First-principles data

With DFT-r2SCAN, we obtain for Li2EuYF8 (space group I-4) an electrons per atom (filled shells, F 2p) of 5.6 and a band centre from the valence band top (filled shells, F 2p) of -2.56 eV.
Calculations on triclinic NiNb<sub>2</sub>Te<sub>2</sub>O<sub>10</sub> (space group P-1, No. 2) with r²SCAN+U yield an electrons per atom (filled shells, Te 5p) of 1.8, a band centre from the valence band top (filled shells, Te 5p) of -4.47 eV, an electrons per atom (filled shells, O 2p) of 4.9 and a band centre from the valence band top (filled shells, O 2p) of -2.70 eV.
With DFT-r2SCAN, we obtain for ScCu2Si3 (space group C2/m) an electrons per atom (filled shells, Sc 3d) of 2.0, a band centre from the Fermi level (filled shells, Sc 3d) of -2.34 eV, an electrons per atom (filled shells, Cu 3d) of 9.7, a band centre from the Fermi level (filled shells, Cu 3d) of -4.41 eV, an electrons per atom (filled shells, Si 3p) of 3.1 and a band centre from the Fermi level (filled shells, Si 3p) of -4.13 eV.
Calculations on orthorhombic Sc<sub>3</sub>Nb<sub>3</sub>Ru<sub>10</sub>B<sub>4</sub> (space group Amm2, No. 38) with DFT-r2SCAN yield an electrons per atom (filled shells, Sc 3d) of 1.7, a band centre from the Fermi level (filled shells, Sc 3d) of -2.04 eV, an electrons per atom (filled shells, Nb 4d) of 4.0, a band centre from the Fermi level (filled shells, Nb 4d) of -2.84 eV, an electrons per atom (filled shells, Ru 4d) of 7.3 and a band centre from the Fermi level (filled shells, Ru 4d) of -2.58 eV.
With DFT-r2SCAN, we obtain for HoAl3C3 (space group P63/mmc) an electrons per atom (filled shells, Ho 5d) of 2.0, an electrons per atom (filled shells, Al 3p) of 1.5, an electrons per atom (filled shells, C 2p) of 3.8 and a band centre from the valence band top (filled shells, C 2p) of -2.97 eV.
Calculations on triclinic C<sub>26</sub>H<sub>34</sub>Cl<sub>4</sub>NOPPd (space group P1, No. 1) with r²SCAN+rVV10 yield an electrons per atom (filled shells, Cl 3p) of 5.3 and a band centre from the valence band top (filled shells, Cl 3p) of -1.98 eV.
With DFT-r2SCAN, we obtain for orthorhombic TiPdCu (space group Pnma, No. 62) an electrons per atom (filled shells, Ti 3d) of 2.8, a band centre from the Fermi level (filled shells, Ti 3d) of -2.24 eV, an electrons per atom (filled shells, Pd 4d) of 9.2, a band centre from the Fermi level (filled shells, Pd 4d) of -3.80 eV, an electrons per atom (filled shells, Cu 3d) of 9.7 and a band centre from the Fermi level (filled shells, Cu 3d) of -3.27 eV.
With DFT-r2SCAN, we obtain for tetragonal SrTa<sub>2</sub>O<sub>6</sub> (strontium metatantalate) (space group P4/mmm, No. 123) an electrons per atom (filled shells, Ta 5d) of 2.3, a band centre from the valence band top (filled shells, Ta 5d) of -3.93 eV, an electrons per atom (filled shells, O 2p) of 5.0 and a band centre from the valence band top (filled shells, O 2p) of -2.46 eV.
Calculations on trigonal In<sub>2</sub>WO<sub>4</sub> (space group P-3m1, No. 164) with r²SCAN+U yield an electrons per atom (filled shells, In 5s) of 1.7, a band centre from the valence band top (filled shells, In 5s) of -2.17 eV, an electrons per atom (filled shells, In 5p) of 0.6, a band centre from the valence band top (filled shells, In 5p) of -3.86 eV, an electrons per atom (filled shells, W 5d) of 3.2 and a band centre from the valence band top (filled shells, W 5d) of -5.38 eV.
Calculations on orthorhombic FePt<sub>6</sub>Zn<sub>5</sub> (space group Immm, No. 71) with DFT-r2SCAN yield an electrons per atom (filled shells, Fe 3d) of 6.4, a band centre from the Fermi level (filled shells, Fe 3d) of -3.97 eV, an electrons per atom (filled shells, Pt 5d) of 9.3, a band centre from the Fermi level (filled shells, Pt 5d) of -3.52 eV, an electrons per atom (filled shells, Zn 3d) of 10 and a band centre from the Fermi level (filled shells, Zn 3d) of -7.46 eV.
Calculations on tetragonal Ca<sub>2</sub>MgAg<sub>5</sub> (space group I4/mmm, No. 139) with DFT-r2SCAN yield an electrons per atom (filled shells, Ag 4d) of 9.9 and a band centre from the Fermi level (filled shells, Ag 4d) of -4.96 eV.
With DFT-r2SCAN, we obtain for tetragonal K<sub>2</sub>NaPO<sub>4</sub> (space group I-4, No. 82) an electrons per atom (filled shells, K 3p) of 6.0, a band centre from the valence band top (filled shells, K 3p) of -12.12 eV, an electrons per atom (filled shells, P 3p) of 1.1, a band centre from the valence band top (filled shells, P 3p) of -4.26 eV, an electrons per atom (filled shells, O 2p) of 5.2 and a band centre from the valence band top (filled shells, O 2p) of -1.95 eV.
Calculations on triclinic C<sub>30</sub>H<sub>26</sub>F<sub>8</sub>N<sub>4</sub>O<sub>2</sub> (space group P-1, No. 2) with r²SCAN+rVV10 yield an electrons per atom (filled shells, N 2p) of 3.3, a band centre from the valence band top (filled shells, N 2p) of -4.90 eV, an electrons per atom (filled shells, F 2p) of 5.2 and a band centre from the valence band top (filled shells, F 2p) of -6.35 eV.
Calculations on Ni2V4O9 (space group Cc) with r²SCAN+U yield an electrons per atom (filled shells, Ni 3d) of 8.2, a band centre from the valence band top (filled shells, Ni 3d) of -3.87 eV, an electrons per atom (filled shells, V 3d) of 3.0, a band centre from the valence band top (filled shells, V 3d) of -3.26 eV, an electrons per atom (filled shells, O 2p) of 5.0 and a band centre from the valence band top (filled shells, O 2p) of -4.60 eV.
With DFT-r2SCAN, we obtain for tetragonal Y<sub>2</sub>RhAu<sub>3</sub>Ga<sub>4</sub> (space group P-4m2, No. 115) an electrons per atom (filled shells, Ga 4s) of 1.2, a band centre from the Fermi level (filled shells, Ga 4s) of -6.98 eV, an electrons per atom (filled shells, Ga 4p) of 2.4 and a band centre from the Fermi level (filled shells, Ga 4p) of -3.44 eV.
Calculations on monoclinic AgInHfTe<sub>3</sub> (space group P2<sub>1</sub>/m, No. 11) with r²SCAN+rVV10 yield an electrons per atom (filled shells, Ag 4d) of 9.8, a band centre from the valence band top (filled shells, Ag 4d) of -5.14 eV, an electrons per atom (filled shells, In 5s) of 1.9, a band centre from the valence band top (filled shells, In 5s) of -3.94 eV, an electrons per atom (filled shells, In 5p) of 1.1 and an electrons per atom (filled shells, Hf 5d) of 2.8.